{"formula": "reaction Rh(EtCp)(chd)* → Rh(EtCp)* + chd* on Rh(211) precovered with 7.9 NH per nm²", "case": "1.78 nm² cell, chd: 1,3-cyclohexadiene", "xc": "harmonic transition-state theory on RPBE//rev-vdW-DF2", "remark": "any barrier to entering the layer is left out; may be too fast, as any rise to the separated fragments isn't counted", "log10 γ (reaction probability per gas-phase collision with the surface, no blocking by the layer, 300 °C)": -37.1}
{"formula": "amorphous In-Ga oxide (In:Ga = 2:1)", "case": "O atom (neighbours Ga at 1.84 Å (which has 4 O), In at 2.08 Å (5 O), In at 2.19 Å (5 O); 2.13 Å from the defect) at an O vacancy (charge +2; the missing O was bonded to 2 In and 1 Ga; nearest metals Ga at 2.0 Å, In at 2.3 Å, In at 2.6 Å, Ga at 2.9 Å and Ga at 3.7 Å)", "xc": "LAK with a full core hole on r2SCAN geometries", "remark": "such values missed their lab check; a learned potential made the glass", "E_onset(with defect) − E_onset(without defect) for the same atom's O K-edge absorption [eV]": -0.16, "shift of the intensity-weighted mean energy of the O K-edge absorption vs. the same atom with the defect absent [eV]": -0.39}
{"formula": "reaction Pt(CH3)3(Cp)* → Pt(cyclo[CCHCHCHCH])(CH3)3* + H* on Si-terminated PtSi(011) (axes b < a < c) precovered with 2.5 H per nm²", "case": "supercell area of 1.58 nm²", "xc": "rev-vdW-DF2", "remark": "this method missed its lab check on clean surfaces' barriers; any barrier to entering the layer is left out", "E_TS relative to the gas-phase reactant [eV]": -0.21}
{"formula": "single niobium adatom on suspended monolayer HfSe2 (1T polytype) without defects", "xc": "rev-vdW-DF2 on r2SCAN+rVV10 geometries", "remark": "not checked against measurements; may not be converged", "penetration barrier through the sheet from the landing site [eV]": 1.66}
{"formula": "monoclinic (P21/c) HfO2 with Al on 3.12% of the cation sites and V on 3.12% of the cation sites", "case": "stress-free, one quasi-random Hf30AlVO64 cell", "xc": "r2SCAN+rVV10", "remark": "not checked against measurements", "relative energy (polar Pca2_1 phase = 0) [meV per formula unit]": -46.4}
{"formula": "β-Si3N4(10-10) with 4.5 NH2/nm² and 4.5 NH/nm²", "case": "band of the antisymmetric deformation of CH3 bonded to Si (6 modes per cell) at the reacting site after the step N-H* + SiMe3(NMe2) → N-SiMe3* + HNMe2, 1.3 nm² surface cell", "xc": "r2SCAN+rVV10", "remark": "such values missed their lab check in r2SCAN+rVV10; the product may have lower forms", "intensity-weighted band centre (harmonic) [cm-1]": 1456, "harmonic frequency ω of the deuterated analog (D for H) [cm-1]": 1050}
{"formula": "the reaction Ta(CH3O)4* → Ta(CH3O)3* + CH3O* on Al-terminated Al3Ta(110) precovered with 10.8 O per nm²", "case": "1.4 nm² cell", "xc": "rev-vdW-DF2", "remark": "this method missed its lab check on clean surfaces' barriers; the surface itself rearranges; the layer rearranges into a lower form than its reference; the layer has a lower arrangement that the search missed; the barrier may be too high, as the path starts above the reactants' lowest state; the saddle has no imaginary mode on a rigid slab; counts from the reactant's rearranged layer; the barrier may be too low, as DFT didn't follow the whole path", "energy barrier for the surface reaction from the adsorbed initial state [eV]": 1.28}
{"formula": "nickel silicide NiSi2", "sg": "Fm-3m, no. 225", "case": "N_i diffusion", "xc": "RPBE on rescaled r2SCAN geometries", "remark": "not checked against measurements", "activation barrier for 3D migration neglecting zero-point vibrational energy [eV]": 0.28, "3D diffusion barrier with r2SCAN zero-point correction [eV]": 0.24}
{"formula": "Ta", "sg": "Im-3m", "case": "N trapped at a vacancy, N next to 6 Ta", "xc": "r²SCAN", "remark": "not checked against measurements", "interstitial N–vacancy binding energy without zero-point correction (positive = attractive) [eV]": 0.32, "binding energy E_b between the vacancy and the N interstitial (zero-point vibrations included, positive if binding is favourable) [eV]": 0.32}
{"formula": "MoCl5/Si3H8 thermal ALD of MoSi2 on Mo/Si-terminated tetragonal MoSi2(110)", "case": "doses: 10 Pa for 2 s then 100 Pa for 10 s, with 5 s purges", "xc": "a mean-field microkinetic model on rev-vdW-DF2 (worse than guessing on published processes)", "remark": "this model missed its lab check; some by-products' volatility is assumed; by-products leave only because the model's crowding weakens their binding; self-limited growth; the amount may depend on the film's assumed reach", "net Mo loading per cycle at T = 400 °C [atoms/nm²]": 3.5, "net Si loading per cycle at T = 400 °C [atoms/nm²]": 7.0}
{"formula": "Nb on W's site beside P on S's site in free-standing monolayer 2H-WS2", "xc": "HSE", "remark": "such sites, shapes and spins missed their lab check", "separation between the P atom and its closest neighbour, W, for q = -1 [Å]": 2.39, "Bader charge of P for the defect in charge state -1 [e]": -0.58, "total magnetic moment (spin only) in charge state -2 [Bohr magnetons]": 0.0, "separation between the Nb atom and its closest neighbour, S, for q = -2 [Å]": 2.44, "Bader charge of Nb for the defect in charge state -2 [e]": 1.61, "separation between the P atom and its closest neighbour, W, for q = -2 [Å]": 2.44}
{"formula": "α-Al2O3", "sg": "R-3c", "case": "C on O's site next to Ge on Al's site, charge 0, spin 1/2, about C1 symmetry, nucleus: Al with 5 O at 1.86 to 2.05 Å and 1 C at 2.03 Å, 2.03 Å from the atom with the most spin", "xc": "DD-PBE0 on HSE06 geometries", "e²qQ/h of ²⁷Al [MHz]": -6.53, "integrated spin magnetization in the atom's Voronoi volume [electrons]": 0.041}